PET-MAD-S 1.6 (machine-learned potential) predicts that RbCdTlCl6 (P312) has a bulk modulus of 15 GPa.